orthorhombic WTaSi in Pnma, #62, substitutional Mo on the Ta site (MoTa), 1 in 8; HSE06 (remark: doubtful: the cell isn't fully relaxed); substitution energy E$_{sub}$: 0.93 eV
hexagonal Zn$_{3}$LaN$_{3}$ in P6$_{3}$/mmc, #194, substitutional Ga on the Zn site (GaZn) (4-fold site), 1 in 18; r²SCAN; substitution energy E$_{sub}$: 0.39 eV
C15 Co$_{2}$Nb, substitutional Ag on the Co site (AgCo), 1 in 16; LDA (remark: doubtful: it includes the strain energy of another functional's geometry); substitution energy E$_{sub}$: 2.02 eV
rhombohedral In$_{6}$Cu$_{7}$ in R-3m, #166, substitutional Hg on the In site (HgIn) (16-fold site), 1 in 24; r²SCAN+SOC (remark: doubtful: it includes the strain energy of another functional's geometry); substitution energy E$_{sub}$: 0.10 eV
tetragonal Nb$_{4}$Ba$_{3}$KO$_{12}$ in P4/mmm, #123, substitutional N on the O site (NO) (site 3 of 3), 1 in 24; WC (remark: doubtful: it includes the strain energy of another functional's geometry); substitution energy E$_{sub}$: 2.71 eV
monoclinic ordered Ga$_{0.5}$Al$_{0.5}$As$_{0.75}$Sb$_{0.25}$ in Cm, #8, substitutional Ge on the Sb site (GeSb) (site 2 of 2), 1 in 6; r²SCAN+D3(BJ)-ATM; substitution energy E$_{sub}$: 0.38 eV
hexagonal Ga$_{3}$FeSr$_{2}$ in P6$_{3}$/mmc, #194, substitutional Mn on the Fe site (MnFe), 1 in 6; GGA-PBEsol (remark: not the ground state); substitution energy E$_{sub}$: -0.11 eV
Hg5SSeTe3 in Cm, As substituting for Te (site 3 of 3), 1 in 9; GGA-PBEsol; substitution energy E$_{sub}$: 0.76 eV
Ga7P3As3Sb in R3m, Sn substituting for Ga (site 5 of 7), 1 in 21; BEEF-vdW (remark: doubtful: it includes the strain energy of another functional's geometry); substitution energy E$_{sub}$: 1.26 eV
monoclinic Pt$_{4}$V in C2/m, #12, substitutional W on the vanadium site (W$_{V}$), 1 in 6; HSE06; substitution energy E$_{sub}$: 0.46 eV
rock-salt scandium monosulfide, substitutional Bi on the Sc site (BiSc), 1 in 27; PET-OMat-S (machine-learned potential); substitution energy E$_{sub}$: 4.80 eV
rhombohedral ordered Sn$_{0.5}$Ge$_{0.5}$ in R-3m, #166, substitutional Si on the Sn site (SiSn) (next to 4 Ge), 1 in 16; GGA-PBEsol; substitution energy E$_{sub}$: 0.25 eV
thortveitite-type Sc2Ge2O7 in C2/m, Te substituting for Ge, 1 in 6; r²SCAN+D3(BJ) (remark: doubtful: the cell isn't fully relaxed); substitution energy E$_{sub}$: 3.88 eV
trigonal Ga$_{4}$InBP$_{6}$ in P3m1, #156, substitutional Sn on the P site (SnP) (site 5 of 6), 1 in 24; BEEF-vdW (remark: doubtful: it includes the strain energy of another functional's geometry); substitution energy E$_{sub}$: 2.34 eV
delta-chromium, Zr at a substitutional site (ZrCr) (12-fold site), 1 in 32; HSE06; substitution energy E$_{sub}$: 2.59 eV
tetragonal GaMnGe in P4/nmm, #129, substitutional In on the Ga site (InGa), 1 in 8; HSE06; substitution energy E$_{sub}$: 0.26 eV
monoclinic IrLaO$_{4}$ in P2$_{1}$/c, #14, substitutional Rh on the Ir site (RhIr), 1 in 4; HSE06 (remark: doubtful: it includes the strain energy of another functional's geometry); substitution energy E$_{sub}$: -1.74 eV
rhombohedral SnB$_{2}$TiO$_{6}$ in R-3, #148, substitutional Hf on the Ti site (HfTi), 1 in 4; r²SCAN+rVV10; substitution energy E$_{sub}$: -1.26 eV
tetragonal Al$_{5}$Ir$_{4}$Ta in P4/mmm, #123, substitutional In on the Al site (InAl) (site 2 of 3), 1 in 20; GGA-PBEsol; substitution energy E$_{sub}$: 1.59 eV
tetragonal CuScRa$_{2}$O$_{4}$ in P4/mmm, #123, substitutional Ti on the Sc site (TiSc), 1 in 4; r²SCAN+rVV10; substitution energy E$_{sub}$: 1.81 eV
MgBaB2O5 in C2, no. 5, lanthanum on the barium site, 1 out of 6; GGA-PBEsol; substitution energy E$_{sub}$: 1.39 eV
monoclinic Pt$_{3}$Ba in C2/m, #12, substitutional Hf on the Ba site (HfBa) (20-fold site), 1 in 9; BEEF-vdW (remark: doubtful: it includes the strain energy of another functional's geometry); substitution energy E$_{sub}$: 1.39 eV
1T-TiS2 in P-3m1, Na substituting for Ti, 1 in 9; r²SCAN+D3(BJ); substitution energy E$_{sub}$: 5.50 eV
orthorhombic ZnRb$_{2}$Te$_{2}$ in Ibam, #72, substitutional P on the Te site (PTe), 1 in 12; PBEsol+D3 (remark: doubtful: it includes the strain energy of another functional's geometry); substitution energy E$_{sub}$: 2.00 eV